Simulation summary

| Crystal | Symmetry | Functional | Density of states N(E) averaged over approximately E<sub>F</sub> ± 0.4 eV [states/eV per atom] |
|---|---|---|---|
| D019 MoIr<sub>3</sub> | - | DFT-PBEsol | 0.619 |
| Ti<sub>6</sub>Al<sub>7</sub> | #166 | MS-B86bl | 0.598 |